Simulation summary

Task: estimate the optB88-vdW result for a neutral Ir-on-Ga antisite in Ir7Ga (Fm-3m) (32 atoms per supercell).
Answer: density of states N(E) averaged over approximately E_F ± 0.4 eV 0.828 states/eV per atom

Task: estimate the hybrid DFT (HSE06) result for Sn3Si11C2 (P3m1).
Answer: density of states N(E) averaged over approximately E_F ± 0.4 eV 0.064 states/eV per atom

Task: estimate the DFT (r2SCAN) result for a neutral Pd-on-In antisite in Mg5Pd4In4 (P-1) (26 atoms per supercell).
Answer: density of states N(E) averaged over approximately E_F ± 0.4 eV 0.304 states/eV per atom

Q: What does hybrid DFT (HSE06) give for Si at the Ge position in CuGeAsS (R3m) (sublattice concentration 1/13)?
A: The density of states N(E) averaged over approximately E_F ± 0.4 eV is 0.018 states/eV per atom.

Q: What does DFT (PBEsol) give for Nb11AsTe4 (Cm)?
A: The density of states N(E) averaged over approximately E_F ± 0.4 eV is 0.605 states/eV per atom.

Task: estimate the DFT (PBEsol) result for β-niobium subcarbide.
Answer: density of states N(E) averaged over approximately E_F ± 0.4 eV 0.493 states/eV per atom

Q: What does DFT (PBEsol) give for the neutral Co vacancy (site 1 of 2) in Ti5Co4Pd (P4/mmm) (40 atoms per supercell) (remark: doubtful)?
A: The density of states N(E) averaged over approximately E_F ± 0.4 eV is 1.180 states/eV per atom and the total spin magnetic moment of the cell is 4.924 μB.

Task: estimate the HSE12s result for a neutral Au interstitial in Au6CuInSn8 (P-3m1) (48-atom cell).
Answer: density of states N(E) averaged over approximately E_F ± 0.4 eV 0.315 states/eV per atom

Q: What does DFT (PBEsol) give for Zn substituting for Pt in Pt2Cu3 (C2/m) (1 in 12)?
A: The density of states N(E) averaged over approximately E_F ± 0.4 eV is 0.542 states/eV per atom.

Task: estimate the DFT (r2SCAN) result for the neutral Fe vacancy (next to 4 Ni, 4 Pd and 4 Pt) in Fe2Pt2PdNi3 (P4mm) (32 atoms per supercell).
Answer: density of states N(E) averaged over approximately E_F ± 0.4 eV 0.636 states/eV per atom, spin polarisation near the Fermi level -48.11 %, total spin magnetic moment of the cell 35.9 μB and largest local spin magnetic moment μ_spin 3.368 μB

Q: What does DFT (PBEsol) give for Sn at the Cd position in CsCl-type YbCd (sublattice concentration 1/16)?
A: The density of states N(E) averaged over approximately E_F ± 0.4 eV is 5.454 states/eV per atom.

Task: estimate the r²SCAN+rVV10 result for ordered TiPdNiIn0.5Al0.5 (P-4m2).
Answer: density of states N(E) averaged over approximately E_F ± 0.4 eV 0.721 states/eV per atom

Q: What does GAM give for La2FeGe4 (Amm2)?
A: The density of states N(E) averaged over approximately E_F ± 0.4 eV is 0.653 states/eV per atom, the spin polarisation near the Fermi level is -22.13 % and the largest local spin magnetic moment μ_spin is 2.007 μB.

Q: What does hybrid DFT (HSE06) give for a neutral Sn-on-Pd antisite in Pd4Zn2GaSn (P4/mmm) (32 atoms per supercell)?
A: The density of states N(E) averaged over approximately E_F ± 0.4 eV is 0.265 states/eV per atom.

Q: What does DFT-LDA give for Ta6W5Al (C2/m)?
A: The density of states N(E) averaged over approximately E_F ± 0.4 eV is 0.653 states/eV per atom.

Q: What does DFT-LDA give for Cu3SbTe4 (Pmn2_1)?
A: The density of states N(E) averaged over approximately E_F ± 0.4 eV is 0.443 states/eV per atom.

Q: What does DFT-LDA give for Y2CrFe (R3m)?
A: The density of states N(E) averaged over approximately E_F ± 0.4 eV is 1.200 states/eV per atom.

Q: What does r²SCAN+SOC give for neutral Ar in an interstitial position in ScRu2P2 (I4/mmm) (25 atoms per supercell)?
A: The density of states N(E) averaged over approximately E_F ± 0.4 eV is 0.346 states/eV per atom.

Task: estimate the SOGGA result for a neutral Pd-on-Hf antisite in HfPdNiAl (P6_3mc) (32 atoms per supercell).
Answer: density of states N(E) averaged over approximately E_F ± 0.4 eV 0.571 states/eV per atom

Q: What does DFT (r2SCAN) give for F at the B position in vanadium diboride (VB2) (P-3m1) (sublattice concentration 1/36)?
A: The density of states N(E) averaged over approximately E_F ± 0.4 eV is 0.394 states/eV per atom.

Task: estimate the MS-B86bl result for Ta substituting for Mo (next to 1 Al, 3 Ti and 4 W) in TiW2Mo4Al (R-3m) (1 in 16).
Answer: density of states N(E) averaged over approximately E_F ± 0.4 eV 0.790 states/eV per atom

Task: estimate the DFT (r2SCAN) result for the neutral Mo vacancy in Zr2MoAu (P4/mmm) (32 atoms per supercell).
Answer: density of states N(E) averaged over approximately E_F ± 0.4 eV 0.755 states/eV per atom

Q: What does DFT (r2SCAN) give for Ba8Mg2InSn (I4/mmm)?
A: The density of states N(E) averaged over approximately E_F ± 0.4 eV is 0.908 states/eV per atom and the excess enthalpy over a mechanical mixture of P4/mmm Ba4MgIn and P4/mmm Ba4MgSn is -2.672 meV per atom.

Task: estimate the WC result for the neutral Ca vacancy (site 2 of 2) in SrCa2YPd (P4/mmm) (30 atoms per supercell).
Answer: density of states N(E) averaged over approximately E_F ± 0.4 eV 0.908 states/eV per atom

Task: estimate the DFT (PBEsol) result for a neutral Ar interstitial in La3Te4 (I-43d) (28-atom cell).
Answer: density of states N(E) averaged over approximately E_F ± 0.4 eV 0.665 states/eV per atom

Task: estimate the hybrid DFT (HSE06) result for PdCuIn4 (I422).
Answer: density of states N(E) averaged over approximately E_F ± 0.4 eV 0.342 states/eV per atom

Task: estimate the DFT (PBEsol) result for Ag at the Cu position in PtCuTe4 (P2/m) (sublattice concentration 1/8).
Answer: density of states N(E) averaged over approximately E_F ± 0.4 eV 0.519 states/eV per atom

Task: estimate the DFT (PBEsol) result for Hf substituting for Al in B2 NiAl (Pm-3m) (6.25% Hf).
Answer: density of states N(E) averaged over approximately E_F ± 0.4 eV 0.442 states/eV per atom

Task: estimate the PBEsol+SOC result for In3Au (Fm-3m).
Answer: density of states N(E) averaged over approximately E_F ± 0.4 eV 0.423 states/eV per atom

Q: What does DFT (PBEsol) give for a neutral Ni-on-Sb antisite in Ba3NiSb2O9 (P-3m1) (30-atom cell) (remark: doubtful: the moment doesn't fit the electron count, so bands are partly filled on this k-mesh)?
A: The density of states N(E) averaged over approximately E_F ± 0.4 eV is 0.493 states/eV per atom, the spin polarisation near the Fermi level is -50.12 %, the total spin magnetic moment of the cell is 4.886 μB and the largest local spin magnetic moment μ_spin is 1.650 μB.

Q: What does rev-vdW-DF2 give for neutral B in an interstitial position in Hf5IrNi2 (Fmmm) (32 atoms per supercell)?
A: The density of states N(E) averaged over approximately E_F ± 0.4 eV is 0.915 states/eV per atom.

Task: estimate the DFT (PBEsol) result for Cs2TcF6 (P-3m1).
Answer: density of states N(E) averaged over approximately E_F ± 0.4 eV 0.932 states/eV per atom